DFT results

Formula & Symmetry & Theory & Formation energy [eV per atom] & expt. \\
\hline
B1 holmium monotelluride & - & r2SCAN & -1.46 & - \\
rhombohedral Ba3Cd2Sb2Te2 & R-3m & r2SCAN+rVV10 & -1.31 & - \\
monoclinic CaAu2(CN)4 & P2/m & r2SCAN & -0.09 & - \\
rhombohedral Al(SeO3)Br·6H2O & R3 & r2SCAN+rVV10 & -1.23 & - \\
cubic rubidium calcium hydride (RbCaH3) & Pm-3m & r2SCAN+rVV10 & -0.52 & - \\
cubic tellurium(VI) oxide (TeO3) & Fd-3m & PBE & -0.75 & TeO3 (R-3c): formation enthalpy = -348 kJ/mol (298 K) \\
Ba2TiGe2O8 & P4bm & r2SCAN+rVV10 & -2.74 & - \\
orthorhombic LaMnAl & Imma & r2SCAN & -0.31 & - \\